Compound; Space group; System; Method; Remark; Result
one O atom on freestanding h-BN monolayer with a 4-atom nanopore (one N and its 3 nearest neighbours missing); -; -; RPBE-D3(0) on r2SCAN+rVV10 geometries; barely checked against measurements; binding energy (at its deepest site, against the free atom, positive if bound) 4.55 eV
Mo; Im-3m; Ta-O pair (Ta on Mo's site and interstitial O), 108-site supercell, 2.12 Å apart, sharing 2 host neighbours, O beside 3 Mo; r2SCAN; not checked against measurements; binding energy (positive if they attract) 0.290 eV
NiSi; Pnma; C-N pair (C off-centre on a vacant Ni site and N off-centre on a vacant Ni site), MnP type structure, 96-site supercell, 5.17 Å apart, on lattice sites 4.08 Å apart, sharing no host neighbours, C beside 4 Si and 1 Ni, N beside 3 Si and 1 Ni; RPBE on rescaled r2SCAN geometries; "not checked against measurements; may include binding to the vacancies beside the guests; the interaction reaches far, so further shells and periodic images may matter"; binding energy (positive if they attract) 0.144 eV
single Re atom on freestanding GaS monolayer with one S vacancy in the top S layer; -; -; rev-vdW-DF2 on r2SCAN+rVV10 geometries; the same calculation in r2SCAN+rVV10 missed its lab check; "binding energy (at its deepest site, against the free atom, positive if bound) 6.33 eV; energy relative to an adatom on the pristine sheet (at its deepest site) -6.06 eV"
one F atom interacting with a free-standing 1H-MoS2 monolayer containing one V_S on its top face; -; -; rev-vdW-DF2 on r2SCAN+rVV10 geometries; barely checked against measurements; "binding energy (at its deepest site, against the free atom, positive if bound) 4.44 eV; energy relative to ½ F2 (at its deepest site) -3.26 eV; energy relative to an adatom on the pristine sheet (at its deepest site) -2.71 eV"
one Nb atom on a substrate-free 1T-HfS2 single layer with an isolated S vacancy in the upper atomic plane of S; -; -; HSE06+rVV10 on r2SCAN+rVV10 geometries; the same calculation in r2SCAN+rVV10 missed its lab check; "binding energy (at its deepest site, against the free atom, positive if bound) 5.29 eV; energy relative to the free atom (at the transition state for passing through) -2.50 eV; energy relative to an adatom on the pristine sheet (at its deepest site) -0.79 eV; energy relative to an adatom on the pristine sheet (at the transition state for passing through) 2.01 eV"
lone strontium adatom on suspended monolayer 1H-MoSe2 with a molybdenum monovacancy; -; -; RPBE on r2SCAN+rVV10 geometries; the same calculation in r2SCAN+rVV10 missed its lab check; "binding energy (at its deepest site, against the free atom, positive if bound) 3.61 eV; energy relative to the free atom (at the transition state for passing through) -2.20 eV; energy relative to an adatom on the pristine sheet (at its deepest site) -3.20 eV; energy relative to an adatom on the pristine sheet (at the transition state for passing through) -1.79 eV"
Ag; Fm-3m; In-Mn pair (In on Ag's site and Mn on Ag's site), 108-site supercell, 2.97 Å apart, on lattice sites 2.90 Å apart, sharing 4 host neighbours; RPBE on rescaled r2SCAN geometries; the same calculation in r2SCAN missed its lab check on indium's pairs in Cu and Ag; binding energy (positive if they attract) 0.004 eV
Ru; P6_3/mmc; F-S pair (F off-centre on a vacant Ru site and S on Ru's site), 96-site supercell, 2.53 Å apart, on lattice sites 2.71 Å apart, sharing no host neighbours, F beside 3 Ru; r2SCAN; "this method missed its lab check on indium's pairs in Cu and Ag; may include binding to the vacancy beside F; the interaction reaches far, so further shells and periodic images may matter"; binding energy (positive if they attract) 1.304 eV
one Cl atom on free-standing pristine monolayer 1H-WSe2; -; -; HSE06-D3(BJ) on r2SCAN+rVV10 geometries; barely checked against measurements; "binding energy (at its deepest site, against the free atom, positive if bound) 0.93 eV; energy relative to ½ Cl2 (at its deepest site) 0.38 eV"
Cu; Fm-3m; Mg-P pair (Mg on Cu's site and P on Cu's site), 108-site supercell, 3.58 Å apart, on lattice sites 3.57 Å apart, sharing 4 host neighbours; RPBE on rescaled r2SCAN geometries; "the same calculation in r2SCAN missed its lab check on indium's pairs in Cu and Ag; may not be converged with the k-mesh"; binding energy (positive if they attract) 0.000 eV
one Cs atom on free-standing monolayer 1H-MoTe2 with one Te vacancy in the upper face; -; -; r2SCAN+rVV10; this method missed its lab check; "binding energy (at its deepest site, against the free atom, positive if bound) 2.89 eV; energy relative to the free atom (at the transition state for passing through) 2.18 eV; energy relative to bulk Cs (at its deepest site) -2.11 eV; energy relative to bulk Cs (at the transition state for passing through) 2.96 eV; energy relative to an adatom on the pristine sheet (at its deepest site) -1.17 eV; energy relative to an adatom on the pristine sheet (at the transition state for passing through) 3.90 eV"
NiAl; Pm-3m; F-O pair (F off-centre on a vacant Ni site and O off-centre on a vacant Ni site), CsCl type structure, 108-site supercell, 4.70 Å apart, on lattice sites 2.86 Å apart, sharing no host neighbours, F beside 2 Al, O beside 4 Al and 1 Ni; RPBE on rescaled r2SCAN geometries; "not checked against measurements; may include binding to the vacancies beside the guests; the interaction reaches far, so further shells and periodic images may matter"; binding energy (positive if they attract) -0.327 eV
one Zr atom on free-standing monolayer GaSe with one Se vacancy in the upper face; -; -; RPBE on r2SCAN+rVV10 geometries; "the same calculation in r2SCAN+rVV10 missed its lab check; a lower state that displaces an atom of the sheet isn't counted"; "binding energy (at its deepest site, against the free atom, positive if bound) 4.99 eV; energy relative to an adatom on the pristine sheet (at its deepest site) -0.24 eV"
Nb; Im-3m; H-N pair (interstitial H and interstitial N), 108-site supercell, 3.31 Å apart, sharing 1 host neighbour, H beside 4 Nb, N beside 6 Nb; PBEsol on rescaled r2SCAN geometries; "not checked against measurements; the interaction reaches far, so further shells and periodic images may matter"; binding energy (positive if they attract) -0.123 eV
lone Cs atom on a free-standing 1H-MoS2 sheet, one layer thick, with Nb substituting for one Mo; -; -; r2SCAN+rVV10; this method missed its lab check; "binding energy (at its deepest site, against the free atom, positive if bound) 4.01 eV; energy relative to the free atom (at the transition state for passing through) 11.59 eV; energy relative to bulk Cs (at its deepest site) -3.24 eV; energy relative to bulk Cs (at the transition state for passing through) 12.37 eV; energy relative to an adatom on the pristine sheet (at its deepest site) -1.84 eV; energy relative to an adatom on the pristine sheet (at the transition state for passing through) 13.77 eV"
Co; Fm-3m; Mn-C pair (Mn on Co's site and interstitial C), 108-site supercell, 3.06 Å apart, sharing 3 host neighbours, C beside 6 Co; RPBE on rescaled r2SCAN geometries; not checked against measurements; binding energy (positive if they attract) 0.054 eV
single Re atom on freestanding 1H-WS2 monolayer with two adjacent S column vacancies (four S atoms missing); -; -; r2SCAN+rVV10; "this method missed its lab check; at its deepest site the atom has taken the place of one W, which it pushed off"; "binding energy (at its deepest site, against the free atom, positive if bound) 5.25 eV; energy relative to bulk Re (at its deepest site) 2.71 eV; energy relative to an adatom on the pristine sheet (at its deepest site) -4.10 eV"
one Si atom on free-standing monolayer 1H-WSe2 with a double Se vacancy spanning both faces at minimum separation; -; -; HSE06-D3(BJ) on r2SCAN+rVV10 geometries; barely checked against measurements; "binding energy (at its deepest site, against the free atom, positive if bound) 4.84 eV; energy relative to an adatom on the pristine sheet (at its deepest site) -3.46 eV"
one Si atom on free-standing monolayer h-BN with a four-atom hole (one N and its three neighbours) whose 6 rim atoms each carry one H; -; -; r2SCAN+rVV10; barely checked against measurements; "binding energy (at its deepest site, against the free atom, positive if bound) 0.93 eV; energy relative to an adatom on the pristine sheet (at its deepest site) -0.19 eV"